compound; space group; case; theory; remark; result
Zr₄Al₃; P6/mmm; one extra Zr atom, Al-site kick-out, with the displaced Al kept in the cell; RPBE + defect scattering theory; "not checked against measurements; less reliable, as a host atom has left its site"; residual resistivity in the dilute limit (averaged over directions) 89.9 μΩ cm per at.%
clean Mo(110) surface; -; "band of the rock of CH3 bonded to C (mixed with the bend of CH bonded to two C and three Mo; bend of CH bonded to two C, Mo and Pt; one mode per cell) at the reacting site after the step Pt(MeCp)Me3 → Pt(MeCp)Me2* + Me*, cell area 1.1 nm²"; r2SCAN+rVV10; "other bonds also changed, which the equation doesn't show; the product may have lower forms"; share of the named motion in the band 48 %
trimethylsilylated α-cristobalite SiO₂(101) (2.4 OSiMe3/nm², 2.4 OH/nm²); -; "band of the bend of OH bonded to Si (mixed with the rock of CH3 bonded to Si; 2 modes per cell) at the reacting site before the step O-H* + HfCl4 → O-HfCl3* + HCl, cell area 1.6 nm²"; r2SCAN+rVV10; "such values missed their lab check in r2SCAN+rVV10; one of several forms of this termination"; harmonic wavenumber (intensity-weighted mean) 867 cm-1
O interstitial near the m-HfO₂(001)/a-SiO₂ interface; -; 2.1 Å into the monoclinic HfO2 from interface 1, bonded to 1 O at charge +2, bonded to 1 Hf + 2 Si at charge -2; DFT-r2SCAN; "one site in one model; includes a wider rearrangement of the stack; the defect moves or rebonds away from this site; not converged with the cell's size; its depth differs with its charge; the same calculation in HSE06 missed its lab check"; transition level above valence band of monoclinic HfO2 (+2/0) 0.92 eV